Within HSE, a Be_{Zr} center in monoclinic ZrO2 (charge -1, spin 1/2, about C1 symmetry, nucleus: O with 3 Zr at 2.06 to 2.12 Å, 2.86 Å from the atom with the most spin) (remark: this charge is never the stable one) is found to have a ¹⁷O principal hyperfine coupling constant (smallest in magnitude) of -1.50 MHz, an oxygen-17 hyperfine interaction tensor eigenvalue with the middle absolute value of -1.71 MHz, a largest-magnitude principal value of the ¹⁷O hyperfine tensor of -8.34 MHz and a core contribution to the ¹⁷O Fermi contact term of 1.55 MHz.
Within HSE, Ge_{La}-Ge_{La} in hexagonal La2O3 (charge -1, spin 1/2, about C1 symmetry, nucleus: O with 1 Ge at 1.82 Å and 3 La at 2.51 to 2.74 Å, 1.82 Å from the atom with the most spin) (remark: this charge is never the stable one) is found to have a ¹⁷O principal hyperfine coupling constant (smallest in magnitude) of -33.4 MHz, an oxygen-17 hyperfine interaction tensor eigenvalue with the middle absolute value of -33.6 MHz, a largest-magnitude principal value of the ¹⁷O hyperfine tensor of -87.4 MHz and a core contribution to the ¹⁷O Fermi contact term of 14.3 MHz.
Within HSE, Sn on Hf's site in HfSiO4 (I41/amd) (charge +1, spin 1/2, about C1 symmetry, nucleus: O with 1 Si at 1.66 Å and 2 Hf at 2.20 to 2.27 Å, 2.35 Å from the atom with the most spin) is found to have a ¹⁷O principal hyperfine coupling constant (smallest in magnitude) of 5.38 MHz, an oxygen-17 hyperfine interaction tensor eigenvalue with the middle absolute value of 6.64 MHz, a largest-magnitude principal value of the ¹⁷O hyperfine tensor of -153 MHz and a core contribution to the ¹⁷O Fermi contact term of 44.7 MHz.
Within HSE, Hf_{Si}-O_{i} in α-quartz SiO2 (P3221, trigonal) (charge +2, spin 1, about C1 symmetry, nucleus: O with 1 O at 1.22 Å and 1 Si at 1.90 Å, 1.22 Å from the atom with the most spin) is found to have a ¹⁷O principal hyperfine coupling constant (smallest in magnitude) of 21.5 MHz, an oxygen-17 hyperfine interaction tensor eigenvalue with the middle absolute value of -61.8 MHz, a largest-magnitude principal value of the ¹⁷O hyperfine tensor of -95.2 MHz and a core contribution to the ¹⁷O Fermi contact term of 53.1 MHz.
Within HSE, Ti_{Hf}-N_{i} in m-HfO2 (charge +2, spin 1/2, about C1 symmetry, nucleus: O with 1 N at 1.36 Å, 1 Ti at 2.22 Å and 2 Hf at 2.29 to 2.40 Å, 1.36 Å from the atom with the most spin) is found to have a ¹⁷O principal hyperfine coupling constant (smallest in magnitude) of 6.20 MHz, an oxygen-17 hyperfine interaction tensor eigenvalue with the middle absolute value of 8.74 MHz, a largest-magnitude principal value of the ¹⁷O hyperfine tensor of -59.4 MHz and a core contribution to the ¹⁷O Fermi contact term of 16.0 MHz.
Within HSE, Al_{Hf}-Ga_{Hf} in HfZrO4 (Pc, monoclinic) (polar orthorhombic phase, Hf and Zr in alternate (001) planes, charge -1, spin 1/2, about C1 symmetry, nucleus: O with 1 Al at 2.04 Å, 1 Hf at 2.05 Å, 1 Zr at 2.18 Å and 1 O at 2.23 Å, 2.23 Å from the atom with the most spin) (remark: this charge is never the stable one) is found to have a ¹⁷O principal hyperfine coupling constant (smallest in magnitude) of -25.2 MHz, an oxygen-17 hyperfine interaction tensor eigenvalue with the middle absolute value of -26.2 MHz, a largest-magnitude principal value of the ¹⁷O hyperfine tensor of -147 MHz and a core contribution to the ¹⁷O Fermi contact term of 34.5 MHz.
F_{O}-Ga_{Mg} in MgO (Fm-3m, cubic) (charge +1, spin 1/2, about C4v symmetry, nucleus: O with 6 Mg at 2.07 to 2.14 Å, 3.67 Å from the atom with the most spin, mean of 4 alike) was studied in HSE (remark: this charge is never the stable one), where its ¹⁷O principal hyperfine coupling constant (smallest in magnitude) equals -4.27 MHz, its oxygen-17 hyperfine interaction tensor eigenvalue with the middle absolute value equals -4.27 MHz, its largest-magnitude principal value of the ¹⁷O hyperfine tensor equals -5.80 MHz and its core contribution to the ¹⁷O Fermi contact term equals 0.14 MHz.
An Os_{Ge} center in rutile GeO2 (charge 0, spin 1, about D2h symmetry, nucleus: O with 3 Ge at 1.88 to 1.91 Å, 3.93 Å from the atom with the most spin, mean of 8 alike) was studied in HSE, where its ¹⁷O principal hyperfine coupling constant (smallest in magnitude) equals -0.87 MHz, its oxygen-17 hyperfine interaction tensor eigenvalue with the middle absolute value equals -0.92 MHz, its largest-magnitude principal value of the ¹⁷O hyperfine tensor equals -2.00 MHz and its core contribution to the ¹⁷O Fermi contact term equals 0.17 MHz.